Calculations on cubic BiBAsO$_{3}$(BO$_{3}$) [P2$_{1}$3, cubic] with r2SCAN meta-GGA yield a ρ$_{calc}$ of 5.24 g/cm3, an energy relative to competing phases of 101 meV per atom and a cohesive energy (E$_{coh}$) of 5.33 eV atom⁻¹.

Calculations on orthorhombic MgZnAlO$_{2}$(BO$_{3}$) [Pbam, orthorhombic] with r2SCAN meta-GGA yield a ρ$_{calc}$ of 4.23 g/cm3, an energy relative to competing phases of 42 meV per atom and a cohesive energy (E$_{coh}$) of 5.71 eV atom⁻¹.

With r2SCAN meta-GGA, we obtain for orthorhombic CaPt [Cmcm, orthorhombic] a mean atomic volume of 22.8 A^3/atom.

With HSE06 hybrid DFT, we obtain for Mg3Hg2Be5F20 [Fddd] a computed minimum direct band gap of 6.18 eV.